Calculated properties

With r²SCAN, we obtain for C at the [1-10]-tilt Σ11 (113) symmetric grain boundary in fcc Rh (interstitial dopant, areal concentration 1.19×10¹⁸ m⁻²) a smallest distance between an carbon atom and any rhodium atom of 2.06 Å, a Bader charge of the C solute of -0.60 e and a segregation-induced normal expansion of the grain boundary, relative to the undecorated boundary of 0.05 Å.